| crystal | space group | case | theory | work function [eV] |
|---|---|---|---|---|
| B2 TiCo | Pm-3m | (100) surface, ending in half a plane of Co over Ti | DFT-r2SCAN | 4.3 |